First-principles data

monoclinic Sn2SSe3 in P2/m, #10 by rev-vdW-DF2 -> formation energy -0.38 eV/atom
orthorhombic MnAl6, point defect Si_Al (site 2 of 3), dopant: Si, 2.78% by hybrid DFT (HSE06) -> density of states within about 0.4 eV of the Fermi level 0.223 states/eV per atom
rhombohedral LaYPS in R3m, #160 by DFT (r2SCAN) -> density of states within about 0.2 eV of the Fermi level 0.335 states/eV per atom, mean Fermi velocity 7.069 10⁵ m/s
tetragonal Ag5Se4 in I4/m, #87 by hybrid DFT (HSE06) (remark: doubtful: it includes the strain energy of another functional's geometry) -> formation energy 0.00 eV/atom